Calculated properties

r2SCAN+rVV10 with dielectric-dependent hybrid r2SCAN band edges gives I-42d ZnGeAs2(110) on F-43m AlAs(110) (remark: not checked against measurements) a valence band offset E$_v$(ZnGeAs$_2$) − E$_v$(AlAs) of 0.78 eV and a conduction band offset E$_c$(ZnGeAs$_2$) − E$_c$(AlAs) of -0.49 eV.
r2SCAN+rVV10 predicts that ZrS3 on PtTeSe has a binding energy E$_b$ of 16.00 meV/Å^2, a d$_{interlayer}$ of 3.338 Å and a dipole-induced potential step at the interface of -0.108 eV.
r2SCAN+rVV10 gives Pm-3m LaMg(100) on P4/nmm SnO(001) (remark: this method failed a lab check: work of separation) a separation work of 0.93 J/m².
r2SCAN+rVV10 predicts that a film of Si(100) on monoclinic Ga$_2$O$_3$(100) has a separation work of 1.13 J/m², a minimum interfacial distance of 1.69 Å and an interfacial dipole shift of 0.40 eV.
r2SCAN+rVV10 with HSE06 band edges gives Fm-3m ZrC(100) on I4/mmm Ba2PbO4(001) (remark: this method failed a lab check: a barrier's change between two metals on one substrate) a Schottky barrier to the conduction band of -0.02 eV and a Schottky barrier to the valence band of 2.43 eV.
r2SCAN+rVV10 predicts that a film of VN(100) on V$_5$Si$_3$(100) has a separation work of 3.55 J/m², a minimum interfacial distance of 1.94 Å and a ΔΦ (VN relative to V$_5$Si$_3$) of -0.11 eV.
r2SCAN+rVV10 gives a film of SiGe(110) on Ga$_2$AsP(100) [zincblende (110)] a separation work of 2.55 J/m², a minimum distance across the interface of 2.29 Å and a potential step due to the interface dipole of 0.17 eV.
r2SCAN with HSE06 band edges predicts that Ta2AlC on diamond(111) (remark: this method failed its lab check) has a Schottky barrier to the conduction band of 4.50 eV and a Schottky barrier to the valence band of 0.80 eV.
r2SCAN+rVV10 with HSE06 band edges gives 1L SnSe$_2$ on a Ga(010) electrode (remark: the sheet didn't stay whole; this method failed a lab check: a barrier's change between two contacts, against spectra) a Schottky barrier to the conduction band of 0.324 eV and a Schottky barrier to the valence band of 1.111 eV.
r2SCAN+rVV10 with HSE06 band edges predicts that a LiTl(100)/InGa$_3$N$_4$(010) [wurtzite (11-20)] Schottky contact (remark: this method failed a lab check: a barrier's change between two metals on one substrate) has a Schottky barrier to the conduction band of 0.14 eV and a Schottky barrier to the valence band of 2.05 eV.
r2SCAN with HSE06's opening predicts that amorphous SiO2/largely crystalline HfO2 with an oxide layer of 50% C and 50% Dy (remark: a learned potential made the glass; 4f levels left out) has a computed E$_g$(slab) of 4.979 eV.
r2SCAN+rVV10 with HSE06 band edges predicts that Pnnm FeAs2(010) on P21/c La2Si2O7(001) has a valence band offset E$_v$(FeAs$_2$) − E$_v$(La$_2$Si$_2$O$_7$) of 3.32 eV and a conduction band offset E$_c$(FeAs$_2$) − E$_c$(La$_2$Si$_2$O$_7$) of -2.30 eV.
HSE06 + SOC gives the interface of Zn$_{0.3125}$Cd$_{0.6875}$Se$_{0.875}$Te$_{0.125}$ with InP grown on InP(110) (remark: this method failed a lab check: barrier for electrons) a conduction band offset E$_c$(InP) − E$_c$(Zn$_{0.3125}$Cd$_{0.6875}$Se$_{0.875}$Te$_{0.125}$) of 0.104 eV.
As measured, the interface of GaSb with AlSb has a conduction band offset of 0.51 eV (in size, (100) face, AlSb on GaSb(100), photoemission) and a valence band offset of 0.4 eV (GaSb's edge is the higher, 300 K). HSE06 + SOC predicts that the interface of AlSb with GaSb grown on GaAs$_{0.125}$Sb$_{0.875}$(001) has a conduction band offset E$_c$(GaSb) − E$_c$(AlSb) of -0.270 eV, a valence band offset E$_v$(AlSb) − E$_v$(GaSb) of -0.454 eV, a computed band gap of AlSb of 1.364 eV and a computed band gap of GaSb of 0.640 eV.
r2SCAN+rVV10 gives the ZnO(11$\bar{2}$0) (wurtzite type)/Cr(110) interface (remark: this method failed a lab check: a work of adhesion's change between two substrates) an ideal work of separation (W$_{sep}$) of 2.45 J/m², a work of adhesion W$_{ad}$ (at most 2γ_metal) of 2.45 J/m² and an equilibrium contact angle of 103 °.
r2SCAN+rVV10 predicts that P63/mmc Ti3SiC2(0001) on P-4m2 AlGaAs2(112) [zincblende (110)] (remark: this method failed a lab check: work of separation) has a separation work of 2.93 J/m².